Task: estimate the HSE result for RuRhInSn (F-43m).
Answer: average DOS within approximately ±0.2 eV of the Fermi level 0.343 states/eV per atom, mean magnitude of the group velocity on the Fermi surface 4.696 10⁵ m/s, Voigt–Reuss–Hill shear modulus 63.58 GPa, VRH Young's modulus 171.1 GPa, C11 265.5 GPa and C12 144.4 GPa

Q: What does LDA give for monoclinic HfSn<sub>2</sub>SiO<sub>8</sub> (No. 12)?
A: The directional harmonic mean hole mass ⟨1/m<sub>h</sub>*⟩⁻¹ is 1.736 m₀.

Q: What does HSE12s+SOC give for triclinic MoNbW<sub>8</sub> (No. 2) (biaxial ε<sub>∥</sub> = -1.5%, (001) plane)?
A: The energy relative to the unstrained structure is 13.03 meV per atom and the average in-plane normal stress (+ tensile, − compressive) is -8.855 GPa.

Q: What does GGA-PBEsol give for Ta2Fe3Ni (R-3m)?
A: The average DOS within approximately ±0.4 eV of the Fermi level is 1.067 states/eV per atom, the spin polarization ratio near the Fermi energy is 6.89 %, the Voigt–Reuss–Hill shear modulus is 130.3 GPa, the VRH Young's modulus is 333.5 GPa, the C11 is 457.7 GPa and the C12 is 178.2 GPa.

Task: estimate the GGA-PBEsol result for monoclinic Y<sub>4</sub>PAsBi<sub>2</sub> (No. 10).
Answer: average DOS within approximately ±0.2 eV of the Fermi level 0.207 states/eV per atom, Voigt–Reuss–Hill shear modulus 40.68 GPa, VRH Young's modulus 102.8 GPa, Poisson's ratio ν<sub>H</sub> in the Hill approximation 0.264, v<sub>L</sub> (polycrystal) 4.273 km/s and transverse acoustic velocity v<sub>T</sub> in polycrystalline form 2.421 km/s

Task: estimate the GGA-PBEsol result for monoclinic SiO<sub>2</sub> (silica) (No. 14) (biaxial ε<sub>∥</sub> = -1.6%, (001) plane).
Answer: lowest Γ-point phonon frequency excluding acoustic modes (imaginary reported as negative) 19.13 cm-1, ⟨ε<sub>∞</sub>⟩ 2.295 and direction-averaged n(0) 1.515
As measured, unstrained SiO2 (phase not stated) has an electronic permittivity of 2.3 (square of refractive index). As measured, unstrained SiO2 (quartz, P3121) has a refractive index of 1.544 (optical frequencies).

Task: estimate the HSE result for cubic ZnInF<sub>3</sub> (No. 221).
Answer: E<sub>f</sub> -2.12 eV atom⁻¹

Q: What does MS-PBEl give for Y2AgSi (Fm-3m)?
A: The mean atomic volume is 22.8 Å^3/atom.

Q: What does r2SCAN+D3(BJ)-ATM give for InGaSb2 (R3m)?
A: The average DOS within approximately ±0.2 eV of the Fermi level is 0.019 states/eV per atom.

Task: estimate the GGA-PBEsol result for orthorhombic Zr<sub>3</sub>NbC<sub>2</sub>N<sub>2</sub> (No. 65).
Answer: Debye temperature from elastic constants 719.1 K

Task: estimate the HSE result for rhombohedral Zn<sub>4</sub>Mg<sub>3</sub>Se<sub>7</sub> (No. 160).
Answer: calculated lowest direct band-gap energy E<sub>dir</sub> 2.560 eV and directional harmonic mean hole mass ⟨1/m<sub>h</sub>*⟩⁻¹ 0.460 m₀

Q: What does optB86b-vdW give for LaLuPt2 (Amm2) (remark: doubtful: it includes the strain energy of another functional's geometry)?
A: The E<sub>f</sub> is -1.20 eV atom⁻¹.

Task: estimate the PET-OMat-S (machine-learned potential) result for Heusler NbCo2Al (Fm-3m) (+3% shear strain between [001] and [110]) (remark: without LO-TO splitting).
Answer: ω<sub>max</sub>(Γ) 319 cm-1

Q: What does GGA-PBEsol give for TaTiSi2C4 (P3m1) (remark: doubtful)?
A: The intrinsic resistivity at 300 K is 144.4 micro-ohm cm.

Q: What does PET-OMAD-S (machine-learned potential) give for hexagonal Na (sodium) (No. 194)?
A: The bulk modulus B<sub>0</sub> is 8 GPa.
Experiment gives Na (phase not stated) a bulk modulus of 6.8 GPa (measurement temperature between 1 and 300 K).

Task: estimate the MS2 result for cubic TiWTa<sub>2</sub> (No. 225).
Answer: E<sub>f</sub> 0.00 eV atom⁻¹